Calculated properties

formula  space group  case  method  result
Cr8Ru5  -  (10-11) thin film, about 8 Å thick, with molybdenum in place of the outermost chromium  GGA-PBEsol  mean nearest-neighbor separation 2.366 Å; out-of-plane distance between the outermost atoms 7.317 Å; nearest-neighbour separation between a substitutional atom and the host film 2.416 Å
ScAuZnAl(110) surface  F-43m  11.4 Å slab  r²SCAN  mean nearest-neighbor separation 2.709 Å; vertical distance between the film's topmost and bottommost nuclei 10.20 Å; shortest interatomic distance 2.629 Å